DFT results

C on Si's site near the interface of nitrided SiO2 on the polar faces of 4H-SiC, 1.1 Å into the 4H-SiC from interface 2, the C face, (000-1), of 4H-SiC against nitrided SiO2, at a site bonded to 2 C + 2 N by HISS (remark: one site in one model; shallow levels aren't counted; includes a wider rearrangement of the stack; its rebonding leaves an atom further out short of a bond) → stable charge state at the VBM of 4H-SiC 2 e, q(E_F = E_C), 4H-SiC -2 e